Q: What does ωB97M-V//PBE0-D3(BJ) give for the gas-phase reaction Al(CH3)3 → Al(CH2)(CH3) + CH4 (remark: this method missed its lab check on main-group barriers)?
A: The ΔH‡ at 298 K for one step is 322.4 kJ mol⁻¹.

Task: estimate the scalar-relativistic r²SCAN result for the Na + Zn system (two neutral atoms in free space) (lowest electronic state found, positive if the Zn end is positive).
Answer: dipole moment at a separation of 1.6 Å 0.71 D, dipole moment at a separation of 1.8 Å 0.39 D, dipole moment at a separation of 2 Å -0.01 D, dipole moment at a separation of 2.2 Å -0.40 D, dipole moment at a separation of 2.4 Å -0.71 D and dipole moment at a separation of 2.6 Å -0.93 D

Task: estimate the scalar-relativistic PBE0 result for an isolated pair of neutral Zn and In atoms (lowest electronic state found, classical scattering by the repulsive part of the potential, by centre-of-mass energy) (remark: not checked against measurements).
Answer: momentum transfer cross-section σmt at a collision energy of 100 eV 4.44 Å², momentum transfer cross-section σmt at a collision energy of 300 eV 2.84 Å², momentum transfer cross-section σmt at a collision energy of 1000 eV 1.54 Å² and momentum transfer cross-section σmt at a collision energy of 3000 eV 0.816 Å²

Task: estimate the CCSD(T)//ωB97X-D3(BJ) result for O atom loss from gaseous ReO3(OH) to form ReO2(OH) (remark: not checked against measurements; some of this molecule's thresholds have a large triples correction).
Answer: bond dissociation energy at 0 K 5.84 eV

Task: estimate the PBE0-D3(BJ)//ωB97X-D3(BJ) result for the gas-phase dissociative ionization e⁻ + MoEtCl → MoEt + Cl⁺ + 2 e⁻ (remark: not checked against measurements).
Answer: thermochemical reaction threshold ΔE(0 K) 17.35 eV

Q: What does r²SCAN+rVV10 give for N2 adsorbed on the α-cristobalite SiO2 (101) surface (4.9 single silanols nm⁻²) (coverage 0.61 per nm², intact)?
A: The sum of the net atomic Bader charges over the adsorbate is 0.00 e and the vacuum level shift upon adsorption is -0.10 eV.

Q: What does rev-vdW-DF2//r²SCAN+rVV10 give for the reaction Ge2H6(g) → GeH3* + GeH3* (dissociative adsorption) at two bonded surface atoms (bare Ge and bare Ge) on hydrogen-passivated germanium (110) surface outside the reaction site (1.36 nm² cell) (remark: r2SCAN+rVV10 missed its lab check on barriers; other bonds change too; the product isn't quite the equation's)?
A: The ΔE‡_rev is 0.70 eV.

Q: What does PBEsol on r²SCAN+rVV10 geometries give for a rocksalt-structured SrO/BaO superlattice with (111) interfaces (1 and 1 cation planes in turn, stress-free, space group R-3m, pseudocubic axes a ≤ b ≤ c) (remark: not checked against measurements)?
A: The average a-axis dynamical effective charge of oxygen is -2.62 e, the avg. O Born effective charge (BEC, bb component) is -2.62 e and the mean Born effective charge Z*cc of O is -2.62 e.

Task: estimate the r2SCAN meta-GGA result for O-site F in amorphous In-Ga mixed oxide ([In]:[Ga] = 3:1) (at an O site originally bonded to Ga at 1.91 Å, In at 2.20 Å, In at 2.21 Å, In at 2.33 Å, Fermi level at the conduction band minimum, against ½F2 and ½O2) (remark: a learned potential made the glass; not checked against measurements; one site in one model).
Answer: E_f (q = +1) -1.10 eV

Q: What does harmonic transition-state theory on optB88-vdW//rev-vdW-DF2 give for the decomposition of adsorbed Ti(CH3CH(CH2)CH3)Br3 into adsorbed TiBr3 and adsorbed CH3CH(CH2)CH3 on the Al-terminated (110) surface of Al3Ti (remark: the same calculation in rev-vdW-DF2 missed its lab check on barriers)?
A: The log10 k_fwd (s⁻¹) at 200 °C is 8.6, the log10 k_fwd (s⁻¹) at 300 °C is 9.3 and the log10 k_fwd (s⁻¹) at 400 °C is 9.9.

Task: estimate the r2SCAN meta-GGA result for interfacial Zn in the Cu(111)/SiO2(0001) coincidence interface (crystalline SiO2, α-quartz structure, O-terminated) (substituting on the most compressed Cu site, one solute atom per 0.66 nm², matched at 4:1 surface cells, rotated by 0°, SiO2 strained by 2.8% and 2.8%) (remark: not checked against measurements; an idealized interface, with no sites tried inside the SiO2).
Answer: E_seg relative to a substitutional site in bulk Cu (negative if bound) 0.03 eV

Task: estimate the r²SCAN+rVV10 result for the reaction O-H* + MoO2Cl2 → O-MoOCl2(OH)* at a full inhibitor layer of ethanol (bound by EtOH + OH* → C2H5O* + H2O; 4.7 per nm²), less one molecule per cell, on amorphous Ta2O5 with 4.7 OH per 100 Å² of surface (1.27 nm² cell) (remark: one patch of a glass that a learned potential made; the slab has a lower form).
Answer: shorter active H-O distance in the transition state 1.01 Å, transition-state H-O distance of the reacting pairs, longer of the two 1.61 Å and Mo–O distance between the reacting atoms in the transition state 3.06 Å

Task: estimate the rev-vdW-DF2//r²SCAN+rVV10 result for the reaction H2S(g) → SH* + H* (dissociative adsorption; SH goes to the Ga atom and H to the As atom) at a threefold atom at the trench's edge and the dimer atom that it bears (bare Ga and bare As) on clean GaAs(001)-(2×4)β2 (2.55 nm² cell) (remark: not checked against measurements).
Answer: adsorption energy before reaction (negative if bound) -0.66 eV and energy of reaction, from isolated reactants to product -0.85 eV

Q: What does r²SCAN-D4//ωB97X-D3(BJ) give for gaseous W(OMe)2 (name: dimethoxotungsten) (remark: not checked against measurements; the ion is at best metastable)?
A: The vertical detachment energy of the anion is 0.86 eV.

Q: What does PBE0-D3(BJ)/SMD//B3LYP-D4 with 12 explicit outer waters give for the aqueous half-reaction [Ti(OH)(H2O)5]³⁺ + H⁺ + e⁻ ⇌ [Ti(H2O)6]³⁺ (remark: the method's mean absolute error on like measurements is 0.19 V)?
A: The standard reduction potential E° versus the standard hydrogen electrode is 0.35 V.

Task: estimate the optB88-vdW//r²SCAN+rVV10 result for the reaction Hf(OiPr)4 → Hf(OiPr)3* + OiPr* (Hf(OiPr)4 = tetraisopropoxohafnium) at a full inhibitor layer of acetylacetone (enol) (bound by Hacac → C5H7O2* + ½ H2; 2.7 per nm²), less one molecule per cell, on W (110), bare (1.48 nm² cell) (remark: not checked against measurements; a higher saddle may lie on the way; from a constrained structure, not a true saddle).
Answer: energy of the transition state with respect to the separated reactants -1.23 eV, activation energy from the adsorbed state 0.20 eV and increase in TS energy caused by the inhibitor, relative to the uninhibited surface, each at its best site 1.83 eV